Calculated properties

Task: estimate the GGA-PBEsol result for Ga-site Ge (Ge(Ga)) in ordered In0.75Ga0.25Bi [P-43m] (1 in 4).
Answer: average DOS within approximately ±0.4 eV of the Fermi level 0.518 states/eV per atom

Task: estimate the GGA-PBEsol result for Y-site Ta (Ta(Y)) in LaYPd6 [P4/mmm] (1 in 4).
Answer: average DOS within approximately ±0.4 eV of the Fermi level 0.306 states/eV per atom